Simulation summary

1. lone iridium adatom at an A step on Ir(111) whose edge has indium in every second site: RPBE (remark: the same calculation in r2SCAN+rVV10 missed its lab check on metal adatoms; the adatom is metastable, as it's lower once it enters or rearranges the surface; the added element's arrangement is assumed) adsorption energy at the base of the step, with respect to an isolated atom (negative means binding) -5.943 eV
2. a single Rh adatom at a B step (with a triangular microfacet), with Ru in every second site of its edge, of Rh(111): r2SCAN+rVV10 (remark: this method missed its lab check on metal adatoms; the slab's magnetism may be an artefact; the added element's arrangement is assumed) adsorption energy at the base of the step, with respect to an isolated atom (negative means binding) -5.267 eV
3. single ruthenium adatom at a B step with a triangular microfacet on Ru(0001), with Al in every third edge site: r2SCAN+rVV10 (remark: this method missed its lab check on metal adatoms; the program warned about an electronic state; functionals disagree on its spin; the slab's magnetism may be an artefact; the added element's arrangement is assumed) adsorption energy at the base of the step, with respect to an isolated atom (negative means binding) -5.801 eV
4. a single Ru adatom at a close-packed step of Mo(110): RPBE (remark: the same calculation in r2SCAN+rVV10 missed its lab check on metal adatoms) adsorption energy at the base of the step, with respect to an isolated atom (negative means binding) -5.925 eV
5. homoepitaxial Cu adatom at a close-packed step of Cu(100), Mg solute atoms sitting in every other site of the step edge: RPBE (remark: the same calculation in r2SCAN+rVV10 missed its lab check on metal adatoms; the adatom is metastable, as it's lower once it enters or rearranges the surface; the added element's arrangement is assumed) adsorption energy at the base of the step, with respect to an isolated atom (negative means binding) -2.952 eV
6. one Cu adatom at the A step of Pt(111), the step with a square microfacet: PBEsol (remark: the same calculation in r2SCAN+rVV10 missed its lab check on metal adatoms) adsorption energy at the base of the step, with respect to an isolated atom (negative means binding) -4.355 eV